First-principles data

- fluorinated monoclinic HfO2(-111), with 18.3 F per nm², N atom (bonded to 2 C and Si) of intact adsorbed SiH3(NiPr2), coverage 0.76 per nm²: r2SCAN ΔSCF on r2SCAN+rVV10 geometries (remark: its lab check passed, but had no case like this; the surface is metastable, as it has a lower form; a bond of the surface opens) N 1s BE (vs. E_vac of the adsorbate-free surface, one-point calibration to experiment) 403.85 eV
- bare β-Si3N4(0001), N atom (in C10H29N5Ta; bonded to 2 C and Ta; N-C 1.45 to 1.46 Å, N-Ta 2.06 Å; one of 2 alike) of reacted Ta(NMe2)5 (split into C8H23N4Ta (on N and Si), H (on N) and C2H6N (on Si)), coverage 0.67 per nm²: r2SCAN ΔSCF on r2SCAN+rVV10 geometries (remark: its lab check passed, but had no case like this; the surface is metastable, as it has a lower form; other products may be lower) N 1s BE (vs. E_vac of the adsorbate-free surface, one-point calibration to experiment) 403.93 eV, N 1s BE shift from the substrate signal 1.29 eV, initial-state contribution to the N 1s core-level shift relative to the substrate peak 1.45 eV, relaxation contribution to the N 1s chemical shift with respect to the substrate peak -0.16 eV